In-Ga-Zn oxide (amorphous, 3:2:1 metal atomic ratio), In atom (bonded to 6 O; 2.74 Å from the defect) at interstitial H (charge -1; as a hydroxyl; nearest metals In at 2.6 Å, In at 2.6 Å, Ga at 2.7 Å, In at 2.7 Å and Ga at 3.0 Å) by LAK on r2SCAN geometries (remark: such values missed their lab check, which had only other elements; a learned potential made the glass; it may ionize in a larger cell; metals trap two of the electrons, and in HSE06 such forms are almost never as stable as charge +1) => C_Q(¹¹⁵In) -126 MHz
melt-quenched amorphous InGaZnO4 (quench rate 3 K/ps), In atom (bonded to 6 O; to 7 O without the defect; 2.69 Å from the defect) at an O vacancy (charge +2; the missing O was bonded to 2 In and 1 Ga; nearest metals In at 2.0 Å, Ga at 2.1 Å, Ga at 2.5 Å, In at 2.7 Å and Ga at 3.3 Å) by HSE06 on r2SCAN geometries (remark: such values missed their lab check, which had only other elements; a learned potential made the glass) => C_Q(¹¹⁵In) -212 MHz
amorphous In-Ga oxide (In:Ga = 3:1), In atom (bonded to 6 O; 3.27 Å from the defect) at interstitial H (charge -1; as H on metal; nearest metals In at 1.9 Å, In at 2.0 Å, Ga at 2.7 Å, In at 3.2 Å and In at 3.2 Å) by HSE06 on r2SCAN geometries (remark: such values missed their lab check, which had only other elements; a learned potential made the glass; usually not the lowest form at this charge; includes a lasting rearrangement of the glass; the sign means little, as η is near 1) => C_Q(¹¹⁵In) -298 MHz
amorphous In2O3 (a-In2O3), In atom (with a share of the trapped electrons; neighbours O at 2.09, 2.09, 2.14 and 2.63 Å; nearest metal In at 2.88 Å; 2.19 Å from the defect) at an O vacancy (charge 0; the missing O was bonded to 4 In; nearest metals In at 1.7 Å, In at 2.2 Å, In at 2.3 Å, In at 2.6 Å and In at 3.8 Å) by LAK on r2SCAN geometries (remark: such values missed their lab check, which had only other elements; a learned potential made the glass; it may ionize in a larger cell; includes a lasting rearrangement of the glass) => C_Q(¹¹⁵In) 228 MHz, asymmetry ηQ of the quadrupole coupling tensor 0.65
amorphous In-Ga oxide (In:Ga = 1:5), In atom (bonded to 6 O; 2.54 Å from the defect) at interstitial H (charge +1; as a hydroxyl; nearest metals Ga at 2.3 Å, Ga at 2.5 Å, In at 2.5 Å, Ga at 2.6 Å and Ga at 3.0 Å) by DFT-r2SCAN (remark: such values missed their lab check, which had only other elements; a learned potential made the glass) => C_Q(¹¹⁵In) 72 MHz, asymmetry ηQ of the quadrupole coupling tensor 0.84
amorphous In-Ga-Zn oxide (In:Ga:Zn = 2:3:1), In atom (bonded to 6 O; 3.71 Å from the defect) at an O vacancy (charge 0; the missing O was bonded to 1 In and 2 Ga; nearest metals In at 1.6 Å, Ga at 1.8 Å, Ga at 2.1 Å, In at 2.9 Å and In at 3.6 Å) by DFT-r2SCAN (remark: such values missed their lab check, which had only other elements; a learned potential made the glass) => C_Q(¹¹⁵In) -180 MHz, asymmetry ηQ of the quadrupole coupling tensor 0.07
amorphous InZnO_x (In/Zn = 2/1), In atom (bonded to 5 O; 3.77 Å from the defect) at an O vacancy (charge 0; the missing O was bonded to 3 In; nearest metals In at 1.7 Å, In at 2.1 Å, In at 3.4 Å, In at 3.6 Å and In at 3.8 Å) by LAK on r2SCAN geometries (remark: such values missed their lab check, which had only other elements; a learned potential made the glass; it may ionize in a larger cell) => C_Q(¹¹⁵In) -198 MHz
amorphous In-Ga-Zn oxide (In:Ga:Zn = 2:1:2), In atom (bonded to 5 O; 3.13 Å from the defect) at interstitial H (charge -1; as H on metal; nearest metals Ga at 1.6 Å, Ga at 1.9 Å, Zn at 3.1 Å, In at 3.1 Å and Ga at 3.4 Å) by DFT-r2SCAN (remark: such values missed their lab check, which had only other elements; a learned potential made the glass; usually not the lowest form at this charge; includes a lasting rearrangement of the glass) => C_Q(¹¹⁵In) 168 MHz, asymmetry ηQ of the quadrupole coupling tensor 0.19
amorphous InZnO_x (In/Zn = 1/1), In atom (bonded to 5 O; 2.47 Å from the defect) at an O vacancy holding two H (charge +2; as one H on metal and a hydroxyl; the missing O was bonded to 2 In and 2 Zn; nearest metals Zn at 1.9 Å, In at 2.1 Å, Zn at 2.6 Å, In at 3.0 Å and In at 3.6 Å) by DFT-r2SCAN (remark: such values missed their lab check, which had only other elements; a learned potential made the glass) => C_Q(¹¹⁵In) -146 MHz, asymmetry ηQ of the quadrupole coupling tensor 0.63
amorphous In-Zn oxide (In:Zn = 1:2), In atom (bonded to 4 O at 2.05 to 2.23 Å), defect-free, quenched sample 5 by HSE06 on r2SCAN geometries (remark: such values missed their lab check, which had only other elements; a learned potential made the glass) => C_Q(¹¹⁵In) 272 MHz
amorphous InGaO_x (In/Ga = 1/2), In atom (with a share of the trapped electrons; neighbours O at 2.09, 2.12, 2.25 and 2.30 Å; nearest metal In at 2.82 Å; 2.74 Å from the defect) at interstitial H (charge -1; as a hydroxyl; nearest metals Ga at 2.5 Å, Ga at 2.6 Å, In at 2.7 Å, In at 3.2 Å and Ga at 3.2 Å) by HSE06 on r2SCAN geometries (remark: such values missed their lab check, which had only other elements; a learned potential made the glass; metals trap two of the electrons, and in HSE06 such forms are almost never as stable as charge +1; the sign means little, as η is near 1) => C_Q(¹¹⁵In) 198 MHz, asymmetry ηQ of the quadrupole coupling tensor 0.92
amorphous InGaO_x (In/Ga = 2/1), In atom (bonded to 6 O; 3.91 Å from the defect) at interstitial H (charge +1; as a hydroxyl; nearest metals In at 2.5 Å, In at 2.6 Å, Ga at 2.6 Å, In at 3.0 Å and In at 3.3 Å) by HSE06 on r2SCAN geometries (remark: such values missed their lab check, which had only other elements; a learned potential made the glass) => C_Q(¹¹⁵In) 405 MHz
amorphous In-Ga-Zn oxide (In:Ga:Zn = 3:1:1), In atom (bonded to 4 O; to 5 O without the defect; 2.28 Å from the defect) at an O vacancy (charge 0; the missing O was bonded to 2 In and 2 Zn; nearest metals Zn at 1.5 Å, In at 1.9 Å, In at 2.3 Å, Zn at 2.3 Å and Zn at 3.5 Å) by HSE06 on r2SCAN geometries (remark: such values missed their lab check, which had only other elements; a learned potential made the glass; it may ionize in a larger cell) => C_Q(¹¹⁵In) -282 MHz
In-Ga-Zn oxide (amorphous, 10:1:1 metal atomic ratio), In atom (bonded to 5 O; 2.92 Å from the defect) at interstitial H (charge -1; as H on metal; nearest metals In at 1.8 Å, In at 2.6 Å, In at 2.9 Å, In at 3.0 Å and In at 3.1 Å) by HSE06 on r2SCAN geometries (remark: such values missed their lab check, which had only other elements; a learned potential made the glass; the structure isn't a minimum in HSE06; usually not the lowest form at this charge; the sign means little, as η is near 1) => C_Q(¹¹⁵In) 247 MHz
In-Ga-Zn oxide (amorphous, 4:1:1 metal atomic ratio), In atom (bonded to 6 O; 3.97 Å from the defect) at interstitial H (charge +1; as a hydroxyl; nearest metals Zn at 2.5 Å, In at 2.6 Å, In at 2.6 Å, In at 3.3 Å and Zn at 3.4 Å) by HSE06 on r2SCAN geometries (remark: such values missed their lab check, which had only other elements; a learned potential made the glass; the sign means little, as η is near 1) => C_Q(¹¹⁵In) 247 MHz
amorphous In-Ga-Zn oxide (In:Ga:Zn = 5:1:6), In atom (bonded to 5 O; 2.85 Å from the defect) at interstitial H (charge +1; as a hydroxyl; nearest metals Ga at 2.6 Å, In at 2.7 Å, In at 2.8 Å, In at 2.9 Å and Zn at 3.3 Å) by HSE06 on r2SCAN geometries (remark: such values missed their lab check, which had only other elements; a learned potential made the glass) => C_Q(¹¹⁵In) 133 MHz